| Crystal | Symmetry | Case | Method | Remark | Energy relative to zinc blende [meV atom⁻¹] |
|---|---|---|---|---|---|
| wurtzite GaP | P63mc | - | MACE-MPA-0 (machine-learned potential) | - | 8.04 |
| wurtzite boron monophosphide | - | - | DFT (r2SCAN) | doubtful: it includes the strain energy of another functional's geometry | 13.58 |
| aluminium antimonide | P63/mmc | - | PET-OMAD-S (machine-learned potential) | - | 135.7 |
| body-centered tetragonal zinc monoxide | - | - | PBE+D3(BJ) | - | 27.35 |
| wurtzite zinc monoselenide | - | - | DFT-LDA | - | 5.23 |
| 6H-SiC | P63mc | started as P63mc (form 2) | DFT (PBE) | doubtful: it includes the strain energy of another functional's geometry | -0.12 |
| B1 cadmium monosulfide | - | started as Pmmn | DFT (r2SCAN) | doubtful: it includes the strain energy of another functional's geometry | 84.45 |
| wurtzite magnesium selenide | P63mc | - | WC | - | -5.84 |
| rocksalt boron monoarsenide | - | - | revPBE | doubtful: it includes the strain energy of another functional's geometry | 900.2 |
| NiAs-type aluminium arsenide | P63/mmc | - | PET-OMAD-S (machine-learned potential) | - | 169.2 |
| rocksalt beryllium selenide | - | - | GFN1-xTB (tight binding) | - | 755.0 |